Computed values

Within AM05, Na2H2Te [C2/c] is found to have a volume of 20.1 Å³/atom. Within LDA, Ni₅Ba₆S₁₅ [R32] (remark: doubtful: it includes the strain energy of another functional's geometry) is found to have a formation energy of -1.15 eV/atom. SbAsTe₃ [C2/m] was studied in BEEF-vdW, where its lowest optical phonon at the zone centre (negative if imaginary) equals -58.07 cm⁻¹. Within HSE06, HgZnSSe [P3m1] (in the unit cell of CdHgSSe) is found to have a calculated band gap of 0.90 eV. PbNi₉Fe₂ [P4/mmm] (in the unit cell of Fe₂Ni₉Ge) was studied in r2SCAN, where its bulk modulus equals 262 GPa. BiSn₂SbS₅ [Cmc2₁] was studied in PBEsol, where its volume equals 24.9 Å³/atom. Within HSE06, AgSnTlS3 [Cmcm] (-1.6% biaxial strain in the (001) plane) (remark: doubtful) is found to have an extinction coefficient at 589 nm of 0.358. HgZn₅S₆ [P1] was studied in GLLB-SC, where its hole mass (harmonic mean over directions) equals 0.528 m_e.